Calculated properties

* unmodified ZrO2(-111) in the monoclinic phase, ordered monolayer of the thiol C7H8S (R-SH → RS* + H*, R = benzyl, H* on a surface anion), 1-molecule cell, 2.25 molecules/nm²: rev-vdW-DF2 (remark: this kind of calculation missed its lab check) monolayer thickness (from the uncoated surface's top atom to the molecules', not counting H) 3.6 Å
* bare Ta(110) surface, ordered monolayer of the amine C4H11N (R-NH2 → RNH2*, R = butyl), 2-molecule cell, 5.21 molecules/nm²: rev-vdW-DF2 (remark: this kind of calculation missed its lab check) monolayer thickness (from the uncoated surface's top atom to the molecules', not counting H) 7.1 Å